The recoil ejection of Si(OH) from the surface of Si(100)-(2×1), with one OH and one H on each dimer, and every OH on the same side of the row (kick along the outward normal to the group Si(OH) as a whole, which has 3 Si-Si bonds to the surface and whose Si lies 2.04 Å below the highest atom, 1.18 nm² cell at 0 K) was studied in r2SCAN+rVV10 on r2SCAN geometries (remark: the same calculation in r2SCAN missed its lab check on differences between elements' cohesive energies), where its frozen-atom removal energy (to take neutral Si(OH) far away with every atom frozen) equals 6.52 eV.